DFT results

When CdZn2SeTe2 in P3m1, No. 156 is calculated with PET-OMAD-S (machine-learned potential), the ΔE_f is -0.42 eV per atom. We ran rev-vdW-DF2 on C15H7Cl2N4O2 in P21/c and found that its calculated electronic band gap is 0.32 eV. We ran r²SCAN on HfSn2WSe8 in P3m1 (remark: doubtful: it includes the strain energy of another functional's geometry) and found that its ΔE_f is -0.63 eV per atom. We ran rev-vdW-DF2 on Hf6HgBi2 in P-62m and found that its density of states within about 0.2 eV of the Fermi energy is 0.528 states/eV per atom. When ScSbIn2O6 in R3, No. 146 is calculated with revTPSS, the calculated minimum direct band gap is 1.734 eV. We ran SevenNet-0 (machine-learned potential) on BaAgCl6 in R-3m, No. 166 and found that its atomic volume is 27.8 Å³ per atom. We ran r²SCAN on beta-NbPt3 (pressurized to 5 GPa) and found that its longest Nb–X distance (X = first-shell neighbor) is 2.840 angstrom and its (V − V_0)/V_0 is -1.734 %. When SrYF5 in P4/mmm, No. 123 (constrained to the SrLaF5 lattice) is calculated with PBEsol+SOC, the calculated electronic band gap is 5.88 eV. When caesium cyanide in R3m, No. 160 is calculated with PBEsol, the calculated minimum direct band gap is 5.316 eV. When ordered In0.6Al0.4P in R3m, No. 160 is calculated with PET-OMat-S (machine-learned potential), the ΔE_f is -0.36 eV per atom. We ran PBEsol on Bi2Sb4O8BrCl in I4/mmm and found that its calculated minimum direct band gap is 1.512 eV. We ran LDA on Sr4Sb2Se in I4/mmm and found that its electron effective mass m* is 0.10 m0.